Computed values

According to transition-state theory on rev-vdW-DF2//r2SCAN+rVV10, the reaction Ti(NMe2)4 → C8H23N4Ti* + H* (by C-H scission; Ti(NMe2)4 = tetrakis(dimethylamido)titanium) at a full inhibitor layer of aniline (bound by aniline → C6H6N* + ½ H2; 1.9 per nm²), less one molecule per cell, on bare Ru(0001) (1.57 nm² cell, gas at 10 Pa) (remark: not checked against measurements; with estimated vibrations) has a log₁₀ of the net reaction rate per surface site (s⁻¹) at 150 °C, side reactions ignored of 4.2, a log₁₀ of the net reaction rate per surface site (s⁻¹) at 250 °C, side reactions ignored of 4.2 and a log₁₀ of the net reaction rate per surface site (s⁻¹) at 350 °C, side reactions ignored of 4.1. According to transition-state theory on HSE06-D3(BJ)//r2SCAN+rVV10, the reaction O-H* + Hf(NMe2)4 → O-Hf(NMe2)3* + HNMe2 (Hf(NMe2)4 = tetrakis(dimethylamido)hafnium) at a full inhibitor layer of bis(dimethylamino)dimethylsilane (bound by SiMe2(NMe2)2 + H* → SiC4H12N* + C2H7N; 2.1 per nm²) on OH-terminated amorphous SiO2 (4.1 OH nm⁻²) (1.45 nm² supercell, gas pressure 10 Pa) (remark: not checked against measurements; one patch of a glass that a learned potential made; the slab has a lower form; with estimated vibrations) has a log₁₀ of the net reaction rate per surface site (s⁻¹) at 150 °C, side reactions ignored of -3.4, a log₁₀ of the net reaction rate per surface site (s⁻¹) at 250 °C, side reactions ignored of -3.5 and a log₁₀ of the net reaction rate per surface site (s⁻¹) at 350 °C, side reactions ignored of -3.6. According to transition-state theory on rev-vdW-DF2//r2SCAN+rVV10, the reaction HfCl4 → HfCl3* + Cl* at a full inhibitor layer of methanesulfonic acid (bound by MeSO3H + OH* → CH3SO3* + H2O; 4.2 per nm²), less one molecule per cell, on amorphous HfO2 with 6.7 OH per nm² (1.19 nm² cell, gas at 10 Pa) (remark: not checked against measurements; one patch of a glass that a learned potential made; other bonds change too; the product can fall back, so it assumes a further step that takes 1 s; the reference layer relaxed to a lower form; with estimated vibrations) has a log₁₀ of the net reaction rate per surface site (s⁻¹) at 150 °C, side reactions ignored of -11.5, a log₁₀ of the net reaction rate per surface site (s⁻¹) at 250 °C, side reactions ignored of -11.9 and a log₁₀ of the net reaction rate per surface site (s⁻¹) at 350 °C, side reactions ignored of -12.1. According to transition-state theory on ωB97M-V//r2SCAN+rVV10, the reaction FC6H4NH2 → C6H5FN* + H* (by N-H scission, opening one of the surface's Si-N bonds) on amorphous Si3N4 surface with 4.3 NH2 nm⁻² and 4.3 NH nm⁻² (1.16 nm² supercell, gas pressure 10 Pa) (remark: r2SCAN+rVV10 missed its lab check on sticking probabilities; a lower path may exist; its edge-sharing tetrahedra may be unusually reactive; one patch of a glass that a learned potential made; the adsorbed and transition states count from slightly different forms of the surface; the product can fall back, so it assumes a further step that takes 1 s; the slab has a lower form) has a log₁₀ of the net reaction rate per surface site (s⁻¹) at 150 °C, side reactions ignored of -10.2, a log₁₀ of the net reaction rate per surface site (s⁻¹) at 250 °C, side reactions ignored of -8.6, a log₁₀ of the net reaction rate per surface site (s⁻¹) at 350 °C, side reactions ignored of -8.6 and a log₁₀ of the net reaction rate per surface site (s⁻¹) at 450 °C, side reactions ignored of -9.3. According to transition-state theory on ωB97M-V//r2SCAN+rVV10, the reaction O-H* + Ru(tmm)(CO)3 → O-Ru(CO)3(tmm·H)* (Ru(tmm)(CO)3 = tricarbonyl(trimethylenemethane)ruthenium) at a full inhibitor layer of butylphosphonic acid (bound by BuPO3H2 + OH* → PC4H10O3* + H2O; 5.4 per nm²), less one molecule per cell, on OH-terminated amorphous Al2O3 (7.2 OH nm⁻²) (1.11 nm² supercell, gas pressure 10 Pa) (remark: not checked against measurements; from a constrained structure, not a true saddle; one patch of a glass that a learned potential made; the final products' energy is unknown; the reference layer relaxed to a lower form; the slab has a lower form; with estimated vibrations) has a log₁₀ of the net reaction rate per surface site (s⁻¹) at 150 °C, side reactions ignored of -81.1, a log₁₀ of the net reaction rate per surface site (s⁻¹) at 250 °C, side reactions ignored of -66.0 and a log₁₀ of the net reaction rate per surface site (s⁻¹) at 350 °C, side reactions ignored of -55.6. At the transition-state theory on rev-vdW-DF2//r2SCAN+rVV10 level, the reaction [C4H9O3P]H* + RuCp2 → [C4H9O3P]Ru(C5H5)* + CpH (RuCp2 = bis(cyclopentadienyl)ruthenium) at a full inhibitor layer of butylphosphonic acid (bound by BuPO3H2 → PC4H10O3* + ½ H2; 5.4 per nm²) on bare Cu(111) surface (1.48 nm² supercell, gas pressure 10 Pa) (remark: not checked against measurements; from a constrained structure, not a true saddle; the final products' energy is unknown; with estimated vibrations) shows a log₁₀ of the net reaction rate per surface site (s⁻¹) at 150 °C, side reactions ignored of -68.4, a log₁₀ of the net reaction rate per surface site (s⁻¹) at 250 °C, side reactions ignored of -55.2 and a log₁₀ of the net reaction rate per surface site (s⁻¹) at 350 °C, side reactions ignored of -46.3. At the transition-state theory on r2SCAN+rVV10 level, the reaction RuO4 → RuO3* + O* at a full inhibitor layer of thiophene (bound by thiophene → C4H3S* + ½ H2; 3.9 per nm²), less one molecule per cell, on clean TiN(100) (1.78 nm² supercell, gas pressure 10 Pa) (remark: not checked against measurements; an unconfirmed saddle; its electronic state is in doubt; other bonds change too; with estimated vibrations) shows a log₁₀ of the net reaction rate per surface site (s⁻¹) at 150 °C, side reactions ignored of 4.3, a log₁₀ of the net reaction rate per surface site (s⁻¹) at 250 °C, side reactions ignored of 4.3 and a log₁₀ of the net reaction rate per surface site (s⁻¹) at 350 °C, side reactions ignored of 4.2. According to transition-state theory on optB88-vdW//r2SCAN+rVV10, the reaction C6H6N* + H2 → aniline + H* at a full inhibitor layer of aniline (bound by aniline → C6H6N* + ½ H2; 2.6 per nm²) on bare Mo(110) surface (1.54 nm² supercell, gas pressure 10 Pa) (remark: r2SCAN+rVV10 missed its lab check on layers' densities and losses; a higher saddle may lie on the way; the loss may only thin the layer) has a log₁₀ of the net reaction rate per surface site (s⁻¹) at 150 °C, side reactions ignored of -17.5, a log₁₀ of the net reaction rate per surface site (s⁻¹) at 250 °C, side reactions ignored of -12.5, a log₁₀ of the net reaction rate per surface site (s⁻¹) at 350 °C, side reactions ignored of -9.1 and a log₁₀ of the net reaction rate per surface site (s⁻¹) at 450 °C, side reactions ignored of -6.8. At the transition-state theory on optB88-vdW//r2SCAN+rVV10 level, the reaction Mo(C6H6)2 → C12H11Mo* + H* (by C-H scission) at a full inhibitor layer of acetic acid (bound by AcOH → C2H3O2* + ½ H2; 7.4 per nm²) on bare W(110) (1.48 nm² cell, gas at 10 Pa) (remark: not checked against measurements; a structure isn't fully relaxed; from a constrained structure, not a true saddle; the final products' energy is unknown; the inhibitors move aside, over an unknown barrier; with estimated vibrations) shows a log₁₀ of the net reaction rate per surface site (s⁻¹) at 150 °C, side reactions ignored of -75.7, a log₁₀ of the net reaction rate per surface site (s⁻¹) at 250 °C, side reactions ignored of -61.3 and a log₁₀ of the net reaction rate per surface site (s⁻¹) at 350 °C, side reactions ignored of -51.6.